Computed values

TiSi2 (space group Cmcm), F trapped at a vacancy of Ti, F next to 1 Si, host Si displaced off the lattice sites
functional: DFT (r2SCAN)
minimum F-Si distance: 1.73 Å
F offset from the closest perfect-lattice Ti position (a vacancy): 0.20 Å
off-centre distance of F from the nearest Si vacancy site: 2.4 Å

Ag at the [1-10]-tilt Σ11 (113) symmetric grain boundary in fcc Cu, solute concentration per unit boundary area: 1.18 nm⁻²
functional: DFT (r2SCAN)
remark: this method missed its lab check
E_seg at the most stable site (reference: most stable site in bulk Cu, negative = bound): -0.25 eV

gas-phase reaction Al(N(CH3)2)I2 → Al(N(CH3)2)I + I
functional: ωB97M-V//PBE0-D3(BJ)
remark: not checked against measurements
enthalpy change for the reaction at 298 K: 339.1 kJ/mol

TiAl3-type NbGa3
functional: r2SCAN + Boltzmann transport with electron-phonon scattering
remark: this method missed its lab check
a-axis phonon-limited resistivity at 295 K: 23.9 μΩ-cm
phonon-limited electrical resistivity along c at 295 K: 25.0 μΩ-cm
phonon-limited electrical resistivity at 295 K from the direction-averaged conductivity: 24.3 μΩ-cm
electron mean free path λ at 295 K, from the ρλ product and the phonon-limited resistivity: 22.7 nm

Mo(110) (bare) versus SiOCH, represented by methylated amorphous SiO2 with 2.8 Si–CH3 and 1.4 OH per nm², initial uptake of tricarbonyl(2,3-dimethylbutadiene)ruthenium with no inhibitor, precursor partial pressure 10 Pa
functional: transition-state theory on rev-vdW-DF2//r2SCAN+rVV10 (no better than guessing on published processes)
remark: this method missed its lab check on sticking probabilities; first steps on ideal surfaces, not a film's selectivity; one patch of a glass that a learned potential made; the limits are for a further step that takes 1 s or no time; the slab may have a lower form; this approach missed its lab check on selectivity; uptake on Mo(110) may be too high; uptake on SiOCH may be too low
lower bound on log10 of the ratio of uptake rates, Mo(110) to SiOCH, at 250 °C: 12.6
lower bound on log10 of the ratio of uptake rates, Mo(110) to SiOCH, at 350 °C: 11.6
upper bound on log10 of the uptake-rate ratio, Mo(110) to SiOCH, at 250 °C: 15.0
upper bound on log10 of the uptake-rate ratio, Mo(110) to SiOCH, at 350 °C: 14.0

clean (110) surface of RuAl, O atom (bonded to H and C, and to Ru of the surface) of intact adsorbed acetic acid, θ = 1.00 nm⁻²
functional: r2SCAN+rVV10
interatomic distance between bonded O and H atoms: 0.97 Å
interatomic distance between bonded O and C atoms: 1.44 Å
length of the O-Ru bond to the substrate: 2.25 Å
height along the surface normal, measured from the adsorbate-free slab's topmost heavy atom: 2.2 Å

BaSi (space group No. 63), r²SCAN geometry, c < a < b setting
functional: DFT (r2SCAN)
G/A (ballistic) across (111): 0.123 ×10¹⁵ S/m²

IrO2/o-HfO2/IrO2 stack in short circuit ((001)-oriented Pca2_1 film, O-terminated (100) electrodes), 8 cation planes thick, rutile IrO2 strained to fit the film, abrupt single-domain model, polarization counted from cubic fluorite
functional: LDA on r2SCAN+rVV10 geometries
remark: not checked against measurements; the electrode is strained by up to 5.1%; the film became distorted at an interface
through-thickness electric field in the film (positive along P, negative against it): -10.0 MV/cm